formula  system  theory  remark  energy relative to AbC AbA stacking [meV per unit cell]  van der Waals gap (distance between facing atomic planes) [Å]  electrostatic potential offset between vacuum plateaus (top minus bottom) [mV]
a parallel bilayer of H-WTe2 on HfS2 with its upper layer shifted 1/6 of the cell's long diagonal from AbC CaC stacking  sites lettered from the bottom, anions in capitals, strained to a common lattice, AbC AbA is at 1/3  r2SCAN+rVV10  not checked against measurements; rough, as the gap is nearly or fully closed  46.01  3.628  290.2